At the DFT-PBEsol level, a neutral germanium vacancy (V$_{\mathrm{Ge}}$) (site 5 of 6) in ordered Si$_{0.5}$Ge$_{0.5}$ in Cm (36-atom cell, Ge-rich growth conditions) shows an energy of formation of 3.1 eV.
At the PET-OMAD-S (machine-learned potential) level, neutral interstitial carbon (C$_{\mathrm{i}}$) in TaNb$_3$V$_2$C$_6$ in C2/m (36 atoms per supercell, pure elements as reference) shows an energy of formation of 2.8 eV.
According to RPBE, a neutral tin vacancy (V$_{\mathrm{Sn}}$) in ordered Sn$_{0.5}$Si$_{0.5}$O$_2$ in P$\bar{4}$2$_1$m (24 atoms per supercell, pure elements as reference) (remark: doubtful: it includes the strain energy of another functional's geometry) has an energy of formation of 9.0 eV.
According to MACE-MPA-0 (machine-learned potential), a neutral mercury vacancy (V$_{\mathrm{Hg}}$) (site 3 of 6) in Hg$_6$Se$_5$Te in P3m1 (36 atoms per supercell, pure elements as reference) has an energy of formation of 1.2 eV.
According to DFT-PBE, a neutral H interstitial in Sn3GeO8 in Cmmm (24-atom cell, from the pure elements) (remark: doubtful: it includes the strain energy of another functional's geometry) has an energy of formation of 0.8 eV.
According to DFT-PBE, a neutral boron antisite on the arsenic site (B$_{\mathrm{As}}$) in cubic BAs in F$\bar{4}$3m (54-atom cell, As-rich growth conditions) has an energy of formation of 2.4 eV.
At the DFT-r2SCAN level, a neutral potassium vacancy (V$_{\mathrm{K}}$) in K$_2$SnO$_3$ in Pnma (24 atoms per supercell, pure elements as reference) (remark: doubtful: it includes the strain energy of another functional's geometry) shows an energy of formation of 4.3 eV.
According to r²SCAN+D3(BJ)-ATM, the neutral fluorine interstitial (F$_{\mathrm{i}}$) in theta-Al$_2$O$_3$ in C2/m (30-atom cell, Al-rich growth conditions) (remark: doubtful: it includes the strain energy of another functional's geometry) has an energy of formation of 0.8 eV.
According to DFT-PBEsol, a neutral tellurium vacancy (V$_{\mathrm{Te}}$) (site 2 of 3) in ordered ZnSe$_{0.5}$Te$_{0.5}$ in P3m1 (36 atoms per supercell, pure elements as reference) (remark: doubtful: it includes the strain energy of another functional's geometry) has an energy of formation of 3.1 eV.
According to DFT-PBEsol, a neutral hafnium antisite on the cobalt site (Hf$_{\mathrm{Co}}$) (6-fold site) in Hf$_4$Co$_7$Ge$_6$ in Im$\bar{3}$m (34 atoms per supercell, pure elements as reference) (remark: doubtful) has an energy of formation of 1.6 eV.
According to DFT-PBEsol, a neutral hafnium vacancy (V$_{\mathrm{Hf}}$) in ordered Hf$_{0.25}$Ti$_{0.75}$N in Pmmm (32 atoms per supercell, pure elements as reference) has an energy of formation of 3.9 eV.
According to PET-OMat-S (machine-learned potential), a neutral nitrogen vacancy (V$_{\mathrm{N}}$) (next to 4 Al) in GaAl$_2$BN$_4$ in Pm (32 atoms per supercell, pure elements as reference) (remark: doubtful: it includes the strain energy of another functional's geometry) has an energy of formation of 4.1 eV.
According to DFT-r2SCAN, a neutral carbon vacancy (V$_{\mathrm{C}}$) (next to 4 Hf and 2 Ti) in Hf$_3$Ti$_3$C$_2$N$_4$ in Cm (36 atoms per supercell, pure elements as reference) has an energy of formation of 2.0 eV.
According to DFT-PBE, a neutral O vacancy (next to 1 Ge and 2 Sn) in Sn2SiGeO8 in Immm (24-atom cell, from the pure elements) (remark: doubtful) has an energy of formation of 3.7 eV.
At the DFT-PBEsol level, a neutral N vacancy (site 1 of 3) in Sc3Al2N5 in C2/m (30-atom cell, from the pure elements) shows an energy of formation of 3.6 eV.
At the DFT (LDA) level, a neutral phosphorus vacancy (V$_{\mathrm{P}}$) (next to 4 Al) in ordered In$_{0.5}$Al$_{0.5}$P in P$\bar{4}$m2 (32 atoms per supercell, pure elements as reference) (remark: doubtful: it includes the strain energy of another functional's geometry) shows an energy of formation of 4.4 eV.
According to DFT (LDA), the neutral hydrogen interstitial (H$_{\mathrm{i}}$) in TaSbO$_5$ in Pm (28 atoms per supercell, pure elements as reference) has an energy of formation of 2.2 eV.
At the DFT-PBE level, a neutral gallium vacancy (V$_{\mathrm{Ga}}$) in wurtzite GaN (36-atom cell, N-rich growth conditions) shows an energy of formation of 6.0 eV.
According to r²SCAN+rVV10, neutral interstitial bismuth (Bi$_{\mathrm{i}}$) in Ag$_3$In$_2$BiO$_6$ in C2/m (36 atoms per supercell, pure elements as reference) (remark: doubtful: it includes the strain energy of another functional's geometry) has an energy of formation of 2.5 eV.
According to DFT-r2SCAN, the neutral copper interstitial (Cu$_{\mathrm{i}}$) in Ga$_3$Al$_4$P$_7$ in R3m (42 atoms per supercell, pure elements as reference) (remark: doubtful: it includes the strain energy of another functional's geometry) has an energy of formation of 2.2 eV.
According to DFT-r2SCAN, a neutral tantalum antisite on the cobalt site (Ta$_{\mathrm{Co}}$) in Ta$_4$Co$_2$N in Fd$\bar{3}$m (28 atoms per supercell, pure elements as reference) (remark: doubtful: it includes the strain energy of another functional's geometry) has an energy of formation of 1.8 eV.
At the DFT (LDA) level, a neutral P vacancy (next to 2 Al and 2 Ga) in Ga4AlP3As2 in Cm (30-atom cell, from the pure elements) (remark: doubtful: it includes the strain energy of another functional's geometry) shows an energy of formation of 4.1 eV.
At the DFT-PBEsol level, the neutral hydrogen interstitial (H$_{\mathrm{i}}$) in hexagonal close-packed Zr (36 atoms per supercell, pure elements as reference) shows an energy of formation of -0.6 eV.
According to PBE+D3(BJ), a neutral Se vacancy (site 2 of 4) in Nb3MoS4Se4 in Pm (24-atom cell, from the pure elements) has an energy of formation of 2.8 eV.